Calculated properties

Compound	Space group	measured	Method	Remark	Compression modulus [GPa]
Bi₃SbS₄Te₂	Pm, No. 6	-	r2SCAN+D3(BJ)	-	32
SrTiSb	I4/mmm, No. 139	-	DFT-PBEsol	-	43
BaCa₂Bi₂	P3̄m1, No. 164	-	PET-OMAD-S (machine-learned potential)	-	27
CsKTe	P4/nmm, No. 129	-	DFT-PBEsol	-	13
AgCuMgSiTe₄	I4̄, No. 82	-	PET-OMat-S (machine-learned potential)	-	43
Zr₃PtS₄Se₂Te₂	P1, No. 1	-	PET-OMat-S+D3(BJ) (machine-learned potential)	-	33
NbRhCoNi₃	R3m, No. 160	-	DFT-PBEsol	not the ground state	241
chalcopyrite CuGaTe₂	-	bulk modulus = 44 GPa (chalcopyrite)	DFT-r2SCAN	-	55
InAlSe2	C2/c	-	DFT-PBEsol	-	22
WMo₂Al	P4₂/mmc, No. 131	-	DFT-PBEsol	-	249
Tl₃TaTe₄	I4̄3m, No. 217	-	PET-OMat-S (machine-learned potential)	-	15
SrMg₂Au	Cmcm, No. 63	-	DFT-r2SCAN	-	38